Co₂Pt₂PdNi (space group P4mm) by PET-OMat-S (machine-learned potential) => second-order elastic constant C44 109.7 GPa, Poisson's ratio from the Hill-averaged bulk and shear moduli 0.275
HfNb₃Mo₂N₆ (space group P3m1) by PET-OMAD-S (machine-learned potential) => second-order elastic constant C44 166.2 GPa, Poisson's ratio from the Hill-averaged bulk and shear moduli 0.283